With PET-MAD-S 1.6 (machine-learned potential), we obtain for the Ti-Mo compound TiMo (#221) an energy relative to the Cmme structure of -26.10 meV/atom.
With PW91, we obtain for ordered W0.5Mo0.5 (#166) (remark: doubtful: it includes the strain energy of another functional's geometry) an energy relative to the Cmme structure of 390.0 meV/atom.
Calculations on the Fe-Ni compound Fe2Ni (#227) with DFT-r2SCAN (remark: doubtful: it includes the strain energy of another functional's geometry) yield an energy relative to the Cmme structure of 250.0 meV/atom.
Calculations on the Nb-W compound NbW (#221) with MACE-MPA-0 (machine-learned potential) yield an energy relative to the Cmme structure of -3.93 meV/atom.